Simulation summary

Task: estimate the LAK on r2SCAN geometries result for a hydroxyl's H at interstitial H (charge +1) in amorphous In-Zn mixed oxide with a molar In-to-Zn ratio of 1:3 (remark: such values missed their lab check, which had only other elements; a learned potential made the glass; some sites include a lasting rearrangement of the glass).
Answer: size of the quadrupole coupling C_Q of ²H (mean over the 8 sites where its O is bonded to 1 In and 2 Zn) 0.236 MHz and size of the quadrupole coupling C_Q of ²H (mean over the 12 sites where its O is bonded to 3 Zn) 0.216 MHz